{"compound": "diamond cubic Si", "space_group": "Fd-3m, No. 227", "system": "interstitial ruthenium atom (Ruᵢ), charge -1, spin 1/2, about D2d symmetry, nucleus: Si with 4 Si at 2.35 to 2.38 Å and 1 Ru at 2.68 Å, 2.68 Å from the atom with the most spin, mean of 2 alike", "method": "r2SCAN on HSE06 geometries", "remark": "the isotropic part lacks core polarization", "isotropic ²⁹Si hyperfine coupling a [MHz]": -3.57, "axial ²⁹Si hyperfine coupling b (A∥ = a + 2b) [MHz]": -0.24}
{"compound": "4H-SiC", "system": "silicon-site tungsten (WSi), 4H polytype, charge -1, spin 3/2, on the hexagonal site of Si, about C3v symmetry, nucleus: Si with 4 C at 1.85 to 1.90 Å, 3.05 Å from the atom with the most spin, mean of 3 alike", "method": "DD-PBE0 on HSE06 geometries", "remark": "the isotropic part lacks core polarization", "isotropic ²⁹Si hyperfine coupling a [MHz]": -24.0, "axial ²⁹Si hyperfine coupling b (A∥ = a + 2b) [MHz]": 0.67}